DFT results

The (11-20) surface of CdHgSSe (R3m) (4.2 Å film) was studied in r2SCAN, where its mean distance to the nearest neighbour equals 2.504 Å, its distance between the film's outermost nuclei equals 2.697 Å and its shortest distance between two atoms equals 2.463 Å.

A (001)-oriented surface of cubic zirconium monocarbide (slab thickness = 9.4 Å) was studied in PBE, where its mean distance to the nearest neighbour equals 2.299 Å, its distance between the film's outermost nuclei equals 7.030 Å and its shortest distance between two atoms equals 2.250 Å.